Calculated properties

- α-Ga₂O₃ (space group R3̄c, No. 167), sulfur substituting for oxygen, neutral: PBEsol (partly with r2SCAN force constants) + T-matrix (remark: not checked against measurements) ν_res, lowest resonant scattering frequency of phonons, sharp or broad, from phase shifts 3.1 THz
- MgO (space group Fm3̄m, No. 225), niobium substituting for magnesium, neutral, 3 unpaired electrons: PBEsol (partly with r2SCAN force constants) + T-matrix (remark: not checked against measurements; leaves out scattering by the defect's spin or reorientation) ν_res, lowest resonant scattering frequency of phonons, sharp or broad, from phase shifts 6.1 THz